Calculated properties

Sr2ZnAsP in Cmc21, #36 by DFT-HSE06 -> calculated E_gap 1.25 eV